DFT results

1. Ti2VN3 [I4/mmm, no. 139], (110) slab, 8.3 Å thick film: r2SCAN surface energy per unit area 1.37 J m⁻²
2. AlGa2P3 [Cmc2_1, no. 36], (100) slab, 11.6 Å thick film: PBE surface energy per unit area 0.63 J m⁻²
3. Ti6CN5 [C2/m], (100) surface, 4.5 Å film: SevenNet-0 (machine-learned potential) surface energy per unit area 2.71 J m⁻²
4. W2Mo [P-3m1], (10-10) surface, 7.7 Å film: PBEsol surface energy per unit area 3.81 J m⁻²
5. L12 Fe3Ge, (111) slab, 8.3 Å thick film: PBE (remark: doubtful: it includes the strain energy of another functional's geometry) surface energy per unit area 1.47 J m⁻²
6. ordered Mo0.75W0.25Si2 [Immm, no. 71], (010) slab, 11.8 Å thick film: PBE surface energy per unit area 2.35 J m⁻²
7. Sc2AlN3 [P-3m1, no. 164], (10-10) slab, 5.4 Å thick film: PBEsol (remark: doubtful: it includes the strain energy of another functional's geometry) surface energy per unit area 2.63 J m⁻²
8. WGeSi [Cmcm, no. 63], (001) slab, 11.6 Å thick film: PET-OMat-S (machine-learned potential) surface energy per unit area 1.65 J m⁻²